{"compound": "ordered HgS0.6Se0.4", "space_group": "No. 166", "system": "on the lattice of Pb5S3Se2", "method": "PBEsol", "average nearest-neighbor distance [angstrom]": 2.889, "mean bond length between the Hg site and its 6 nearest neighbours [angstrom]": 2.997}